Calculated properties

O vacancy near the interface of a SiO2 layer on the polar faces of GaN, a-SiO2/GaN(0001) Ga-face, interface 1, 4.4 Å into the a-SiO2, site bonded to 2 Si
functional: HSE06
remark: one site in one model; shallow levels aren't counted; the defect moves or rebonds away from this site
stable charge across the gap of GaN: 2 e